amorphous 73.1TiO₂·19.4BaO·7.5Nb₂O₅ by DFT (r2SCAN) (remark: a learned potential made the glass) => total dielectric constant (electronic + ionic) 24.5
amorphous 73.6HfO₂·14.9Ta₂O₅·11.5ZrO₂ by DFT (r2SCAN) (remark: a learned potential made the glass) => total dielectric constant (electronic + ionic) 21.0
amorphous 33.1Lu₂O₃·62.1ZrO₂·4.8Ta₂O₅ by r2SCAN+rVV10 (remark: a learned potential made the glass) => density 7.381 g/cm^3, Young's modulus (Y) 126 GPa, average number of nearest neighbors per cation 6.23, mean bond length 2.169 Å, ΔE_form -3.67 eV per atom
amorphous 58.8Ta₂O₅·16.7Ga₂O₃·24.6BaO by r2SCAN with HSE06's shift (remark: a learned potential made the glass) => calculated Eg (Tauc) 4.82 eV, n at 633 nm 2.025
a-Zr₀.₅₈Y₀.₄₂O₀.₈₅₈N₀.₆₂₁ by r2SCAN with HSE06's shift (remark: a learned potential made the glass) => calculated Eg (Tauc) 3.20 eV, n at 633 nm 2.408
amorphous 54.1In₂O₃·29.4Al₂O₃·16.5ZnO by r2SCAN+rVV10 (remark: a learned potential made the glass) => density 5.686 g/cm^3, Young's modulus (Y) 107 GPa, average number of nearest neighbors per cation 5.10, mean bond length 2.048 Å, ΔE_form -2.22 eV per atom
amorphous Sn71Ga16Zn13 oxide by r2SCAN with HSE06's shift (remark: a learned potential made the glass) => calculated Eg (Tauc) 2.24 eV, n at 633 nm 2.062
amorphous 64.9Ta₂O₅·24.6SiO₂·10.5La₂O₃ by r2SCAN with HSE06's shift (remark: a learned potential made the glass) => calculated Eg (Tauc) 4.77 eV, n at 633 nm 2.016
amorphous 78.8SiO₂·21.2Al₂O₃ by DFT (r2SCAN) (remark: a learned potential made the glass) => total dielectric constant (electronic + ionic) 4.57
amorphous 43.5HfO₂·38.8ZrO₂·17.6Ta₂O₅ by DFT (r2SCAN) (remark: a learned potential made the glass) => total dielectric constant (electronic + ionic) 19.3
amorphous 17Al₂O₃·32.7SiO₂·25.7BaO·24.6GeO₂ by r2SCAN+rVV10 (remark: a learned potential made the glass) => density 3.628 g/cm^3, Young's modulus (Y) 59.4 GPa, average number of nearest neighbors per cation 4.87, mean bond length 2.108 Å, ΔE_form -2.86 eV per atom
amorphous 33.1Al₂O₃·27.1B₂O₃·30.5SiO₂·9.3K₂O by r2SCAN+rVV10 (remark: a learned potential made the glass) => density 2.383 g/cm^3, Young's modulus (Y) 56.1 GPa, average number of nearest neighbors per cation 4.23, mean bond length 1.898 Å, ΔE_form -2.88 eV per atom